Calculated properties

compound	space group	case	theory	remark	result
tetragonal B4N2AsSb	P-4m2, #115	-	HSE06	doubtful: it includes the strain energy of another functional's geometry	formation energy 0.4 eV per atom
Zr5SSe9	P3m1	-	rVV10	-	shear modulus (Hill average) 22.63 GPa; Young's modulus (Hill average) 56.10 GPa; elastic constant C11 108.5 GPa; elastic constant C12 24.27 GPa; elastic constant C13 11.77 GPa
orthorhombic BaNb2O6	Pmma, #51	under biaxial strain of +1.6% in the (010) plane, other dimensions fixed	r2SCAN	doubtful	hole mass (harmonic mean over directions) 2.309 m_e
tetragonal Zr8Au2GaPd	P422, #89	-	PET-OMat-S (machine-learned potential)	-	elastic constant C44 32.01 GPa; Poisson's ratio (Hill average) 0.411; longitudinal speed of sound in a polycrystal 4.056 km/s; transverse speed of sound in a polycrystal 1.578 km/s; elastic Debye temperature 193.6 K